{"formula": "NbWMo2Si8", "sg": "Pmmm", "xc": "GGA-PBEsol", "cell volume per atom [Å^3/atom]": 13.6}
{"formula": "Rb₂PtSe₂ (rubidium platinum selenide)", "sg": "No. 71", "xc": "r²SCAN", "cell volume per atom [Å^3/atom]": 29.5}